Simulation summary

Compound  Case  Method  Remark  Minimum log10 ratio of the uptake rate on Mo(110) to that on Si3N4 at 150 °C  Minimum log10 ratio of the uptake rate on Mo(110) to that on Si3N4 at 250 °C  Minimum log10 ratio of the uptake rate on Mo(110) to that on Si3N4 at 350 °C  Upper estimate of log10 of the uptake rate on Mo(110) relative to Si3N4 at 150 °C  Upper estimate of log10 of the uptake rate on Mo(110) relative to Si3N4 at 250 °C  Upper estimate of log10 of the uptake rate on Mo(110) relative to Si3N4 at 350 °C
clean Mo(110) vs. a-Si3N4 bearing 4.3 NH2/nm² and 4.3 NH/nm²  initial uptake of Mo(C6H6)2 with no inhibitor, partial pressure of the precursor: 10 Pa  transition-state theory on r2SCAN+rVV10 (no better than guessing on published processes)  this method missed its lab check on sticking probabilities; first steps on ideal surfaces, not a film's selectivity; one patch of a glass that a learned potential made; the limits are for a further step that takes 1 s or no time; the slab has a lower form; this approach missed its lab check on selectivity; uptake on Mo(110) may be too high; uptake on Si3N4 may be too low  16.8  14.5  13.0  20.4  17.4  15.2